First-principles data

Crystal  Case  Theory  Remark  ⁷¹Ga quadrupolar coupling constant C_Q [MHz]
amorphous InGaZnO4 with a low mass density of 5.24 g cm⁻³  Ga atom (bonded to 4 O; 2.82 Å from the defect) at an O vacancy holding one H (charge +1; as H on metal; the missing O was bonded to 1 In, 1 Ga and 1 Zn; nearest metals Zn at 1.8 Å, In at 2.0 Å, Ga at 2.8 Å, Zn at 3.0 Å and Zn at 3.3 Å)  LAK on r2SCAN geometries  such values missed their lab check; a learned potential made the glass; the structure isn't a minimum in HSE06  29.9